a Pca2_1 Hf0.5Zr0.5O2 (101) slab in vacuum (8 cation layers) (polar axis c, Hf and Zr in alternate planes, with 1 × (O replaced by 2 Cl) on each face per 37 Å² cell) was studied in r2SCAN+rVV10 (remark: not checked against measurements; it may have no barrier to the lower form; only metastable), where its average bond length d_avg in cation layer 7 counted from the face on the positive side of the polarization equals 2.120 Å and its average bond length d_avg in cation layer 8 counted from the face on the positive side of the polarization equals 2.175 Å.